First-principles data

crystal; space group; system; method; result
Sn5Ge3Si2; Cm; (001)-plane biaxial strain: -0.5%; PBE; "distance from Sn to its farthest first-shell neighbor 2.862 Å; out-of-plane strain normal to (001) 0.347 %"
Co3Cu3Sn2; Amm2; -4.5% biaxial strain in the (001) plane; PBEsol; "distance from Sn to its farthest first-shell neighbor 2.801 Å; out-of-plane strain normal to (001) 6.250 %"
SrPbSn2O6 (strontium lead tin oxide); Amm2; under uniaxial strain of +3% in the [010] direction; PBE; "distance from Sn to its farthest first-shell neighbor 2.179 Å; mean transverse normal strain -0.694 %"
SnGe (tin germanide); F222; -; PBEsol; distance from Sn to its farthest first-shell neighbor 3.039 Å
ZnSnO2; Imma; at 4 GPa; r2SCAN; "distance from Sn to its farthest first-shell neighbor 2.190 Å; relative volume change -11.30 %"
GeSi2C2Sn; Imm2; (010)-plane biaxial strain: +1.5%; r2SCAN; "distance from Sn to its farthest first-shell neighbor 2.393 Å; out-of-plane strain normal to (010) -1.276 %"
Sn3SiO8; C2/m; (001)-plane biaxial strain: +0.5%; r2SCAN; "distance from Sn to its farthest first-shell neighbor 2.105 Å; out-of-plane strain normal to (001) -0.565 %"
intermetallic AuCu3Sn4; C2/m; (001)-plane biaxial strain: -1.5%; PBEsol; distance from Sn to its farthest first-shell neighbor 2.806 Å
intermetallic LuGaSn; Imma; -; PBE; distance from Sn to its farthest first-shell neighbor 3.538 Å
intermetallic Sr3Al2Sn2; Immm; -; PBEsol; distance from Sn to its farthest first-shell neighbor 2.711 Å
SnSi7C8; Cm; (001)-plane biaxial strain: +0.5%; PBEsol; "distance from Sn to its farthest first-shell neighbor 2.135 Å; out-of-plane strain normal to (001) -0.159 %"
SnSi4C2Ge3; Cm; under uniaxial strain of -1% in the [001] direction; PBE; "distance from Sn to its farthest first-shell neighbor 2.247 Å; mean transverse normal strain 0.197 %"
intermetallic CuSn4; Ccce; -; PBE; distance from Sn to its farthest first-shell neighbor 3.359 Å
SnSiGe2; Pm; -1% uniaxial strain along [001]; PBEsol; "distance from Sn to its farthest first-shell neighbor 2.654 Å; mean transverse normal strain 0.203 %"
SnGeO4; Pmn21; -1% uniaxial strain along [100]; PBEsol; "distance from Sn to its farthest first-shell neighbor 2.083 Å; mean transverse normal strain 0.362 %"
Sn2CSi5; Cmm2; at p = 4 GPa; r2SCAN; "distance from Sn to its farthest first-shell neighbor 2.514 Å; relative volume change -3.992 %"
Sn2ZnO3; C2/m; +2% biaxial strain in the (001) plane; r2SCAN; "distance from Sn to its farthest first-shell neighbor 2.219 Å; out-of-plane strain normal to (001) -0.223 %"
eta-AuSn4; Ccce; +0.75% biaxial strain in the (010) plane; r2SCAN; "distance from Sn to its farthest first-shell neighbor 3.073 Å; out-of-plane strain normal to (010) -0.896 %"
SnPtS4 (tin platinum sulfide); P2/m; at p = 2 GPa; PBE+D3(BJ); "distance from Sn to its farthest first-shell neighbor 2.572 Å; relative volume change -5.082 %"
Sn2GeSi; Pmm2; +3% biaxial strain in the (001) plane; PBEsol; "distance from Sn to its farthest first-shell neighbor 2.783 Å; out-of-plane strain normal to (001) -2.819 %"
TiSn3Se8 (titanium tin selenide); P2/m; (100)-plane biaxial strain: +0.75%; r²SCAN+D3(BJ); "distance from Sn to its farthest first-shell neighbor 2.721 Å; out-of-plane strain normal to (100) -0.751 %"
intermetallic Au3CuSn4; P2/m; under uniaxial strain of -2% in the [001] direction; r2SCAN; "distance from Sn to its farthest first-shell neighbor 2.965 Å; mean transverse normal strain 0.725 %"
PtSn4; Ccce; -1.2% biaxial strain in the (001) plane; r2SCAN; "distance from Sn to its farthest first-shell neighbor 3.019 Å; out-of-plane strain normal to (001) 0.856 %"
SnSSe; Cm; -2.4% biaxial strain in the (100) plane; PBE+D3(BJ); "distance from Sn to its farthest first-shell neighbor 2.715 Å; out-of-plane strain normal to (100) 2.261 %"
Sn3Ge8Si3; Cm; +0.75% uniaxial strain along [001]; PBE; "distance from Sn to its farthest first-shell neighbor 2.807 Å; mean transverse normal strain -0.197 %"
Sn3Ge3N8; Pm; (001)-plane biaxial strain: +0.75%; PBEsol; "distance from Sn to its farthest first-shell neighbor 2.077 Å; out-of-plane strain normal to (001) -0.608 %"
intermetallic CuIn2Sn2; C2/c; (100)-plane biaxial strain: +0.5%; PBEsol; "distance from Sn to its farthest first-shell neighbor 2.731 Å; out-of-plane strain normal to (100) -0.351 %"
intermetallic CoNi3Cu2Sn2; Pm; (010)-plane biaxial strain: +2.4%; PBEsol; "distance from Sn to its farthest first-shell neighbor 2.760 Å; out-of-plane strain normal to (010) -2.068 %"
Ag2PdSn; Pm; -1% biaxial strain in the (100) plane; r2SCAN; "distance from Sn to its farthest first-shell neighbor 3.220 Å; out-of-plane strain normal to (100) 1.422 %"
HfSnO4 (hafnium tin oxide); Cmmm; (001)-plane biaxial strain: +2.4%; PBEsol; "distance from Sn to its farthest first-shell neighbor 2.125 Å; out-of-plane strain normal to (001) -1.414 %"
α-SnSe; -; (100)-plane biaxial strain: -1.2%; rev-vdW-DF2; "distance from Sn to its farthest first-shell neighbor 2.828 Å; out-of-plane strain normal to (100) 0.519 %"
BaSnN2C2S2Cl2; Pm; +1.6% biaxial strain in the (001) plane; PBEsol; "distance from Sn to its farthest first-shell neighbor 2.976 Å; out-of-plane strain normal to (001) -2.217 %"